formula & symmetry & theory & ΔH_f [eV per atom] \\
\hline
AgZn₂GaO₄ & I4̄2m, #121 & r2SCAN & -1.45 \\
Cd4ZnTe5 & R3m & HSE06 & -0.59 \\
Cu₂ZnSiTe₃S & Cm, #8 & r2SCAN & -0.31 \\
Y₄GeTe₄ & C2/m, #12 & r²SCANh & -1.63 \\